1. P-3m1 Pt2Al3(01-12) under a thin melt-quenched TiN layer, layer areal density 44 atoms/nm², average of 2 samples, 151 Å² in-plane cell: r2SCAN + Boltzmann transport (remark: this method missed its lab check on pure metals; a learned potential made the layer; so thin a layer can crystallize, which makes the result depend on the cell) diffuseness 1 - p of electron scattering (share of drift momentum lost, 0 if specular) 0.868, added resistivity times thickness per surface of a thick film (averaged over current directions) 25.06 μΩ cm nm, added resistivity times thickness per surface of a thick film (current along [2-1-10]) 19.02 μΩ cm nm, added resistivity times thickness per surface of a thick film (current along [01-1-1]) 31.13 μΩ cm nm
2. the gas-phase dissociative ionization e⁻ + S(O)H → SO⁺ + H + 2 e⁻: B2GP-PLYP-D3(BJ)//ωB97X-D3(BJ) (remark: not checked against measurements) thermochemical threshold energy at 0 K 12.65 eV
3. Ru(0001), with a quarter layer of O in hcp hollows (2×2), N atom (in C4H12N2Si; bonded to 2 C and Si) of reacted SiH2(NMe2)2 (split into C4H12N2Si (on O and Ru) and 2 × H (on Ru)), coverage 0.99 per nm²: r2SCAN on r2SCAN+rVV10 geometries (remark: other products may be lower) Bader charge of N (ground state) -1.56 e, Bader charge of N (with the core hole, counting its charge) -1.32 e, adsorbate's gain of Bader electrons with the core hole (which overstates the charge transfer) 0.50
4. HfO$_{2}$(-111) (monoclinic, hydroxylated, 2.3 terminal OH nm⁻² + 2.3 bridging OH nm⁻²), surface Hf atom (bonded to 6 O, and to Cl of the adsorbate; 1.5 Å below the adsorbate-free surface's top heavy atom; one of 2 alike) beside intact adsorbed Si2Cl6, adsorbed at an areal density of 0.76/nm²: HSE06 ΔSCF on r2SCAN+rVV10 geometries (remark: its lab check passed, but had no case like this; partly dissociated, with a bond stretched by over 18%; its calibration, in a metal, may not carry over; at best metastable, as a reacted form is lower; less sure for a transition metal in a compound) core-level Hf 4f7/2 binding energy (from the vacuum level of the adsorbate-free surface, calibrated to one measured line) 21.56 eV
5. the reaction CH2C(O)CHNCH* + O* → CH2C(O)CHNC* + OH* on Cu(111): optB88-vdW//rev-vdW-DF2 (remark: not checked against measurements) reaction energy (each species adsorbed separately) -0.37 eV
6. non-crystalline In-Zn oxide of metal composition In:Zn = 1:3, O atom (bonded to 1 In and 3 Zn; 2.97 Å from the defect) at interstitial H (charge +1; as a hydroxyl; nearest metals Zn at 2.3 Å, Zn at 2.4 Å, Zn at 2.4 Å, Zn at 2.6 Å and Zn at 2.6 Å): HSE06 on r2SCAN geometries (remark: such values missed their lab check; a learned potential made the glass) quadrupole coupling C_Q of ¹⁷O 3.57 MHz
7. Ir (Fm-3m), in shear on (110) along [001], other stresses relaxed: r²SCAN strain normal to the plane (at 1.4% shear strain) 0.0 %, strain normal to the plane (at 3.5% shear strain) 0.1 %, strain normal to the plane (at 7% shear strain) 0.2 %, strain normal to the plane (at 10.5% shear strain) 0.5 %
8. HCOOH adsorbed on a free monolayer of MoS2, with one top S in 16 missing, coverage 0.72 per nm², intact: rev-vdW-DF2//r2SCAN+rVV10 (remark: not checked against measurements) adsorption energy (negative if bound) -0.29 eV
9. ZB GaAs, substitutional antimony on the gallium site, +2 charge state, 1 × 10²⁰ defects per cm³, excluding phonon scattering by free carriers: PBEsol (partly with r2SCAN force constants) + T-matrix and Boltzmann transport (remark: the same calculation in r2SCAN missed its lab check on dopants that give free carriers; the defect's scattering is probably a little low; the change in the bonds probably reaches beyond the atoms calculated; from a small supercell, whose images affect the defect strongly) lattice thermal conductivity at 300 K (free paths limited by boundaries to 20 nm) 5.28 W/(m K), lattice thermal conductivity at 300 K (free paths limited by boundaries to 100 nm) 10.9 W/(m K), lattice thermal conductivity at 300 K (free paths limited by boundaries to 1000 nm) 19.9 W/(m K)
10. wurtzite ZnO (P6$_{3}$mc), substitutional carbon on the oxygen site, charge -1, spin 1/2, about C1 symmetry, nucleus: Zn with 1 C at 1.95 Å and 3 O at 1.99 to 2.03 Å, 1.95 Å from the atom with the most spin: HSE06 (remark: the isotropic part lacks core polarization) principal ⁶⁷Zn hyperfine value (smallest in size) 35.9 MHz, principal ⁶⁷Zn hyperfine value (middle in size) 37.1 MHz, principal ⁶⁷Zn hyperfine value (largest in size) 55.4 MHz
11. dimer-reconstructed Si(100)-(2×1) surface with each dimer atom capped by one H, etch step (*Si)2(*SiH)Si(OH) + H2O2(g) → (*Si)2Si(OH)2 + *SiH(OH) (H2O2 breaking the Si-Si dimer bond), A = 1.18 nm² per surface cell: RPBE//r2SCAN+rVV10 (remark: not checked against measurements) adsorption energy before reaction (negative if bound) -0.06 eV, reaction energy (from the separated reactants to the product) -4.44 eV
12. SiGe (F-43m) with Ga on 6.25% of the Si sites (1.5×10²¹ cm⁻³), ordered alloy, periodic array of neutral dopants, at the undoped r2SCAN lattice, no spin-orbit coupling: HSE06 on r2SCAN geometries (remark: this method missed its lab check) computed change in the band gap (undoped host with as many holes in jellium) 0.002 eV, optical effective mass (undoped host with as many holes in jellium) 0.348 m_e, unscreened plasma energy (undoped host with as many holes in jellium) 2.41 eV